Calculated properties

Calculations on Ni substituting for Si at the coincidence interface of Pnma NiSi(010) with Ta-terminated WC-type TaN(0001) (Γ = 1/1.42 nm⁻² (antisite atoms), 5:19 surface-cell registry, azimuthal rotation 7.4°, TaN strained 3.5% and -3%) with r²SCAN (remark: not checked against measurements; an idealized interface, with no sites tried inside the TaN; the host has moments that may be an artifact; the conductor would break within itself first) yield a free-surface segregation energy from a substitutional site in bulk NiSi (negative if bound) (antisite atom on the TaN fracture surface) of -1.02 eV.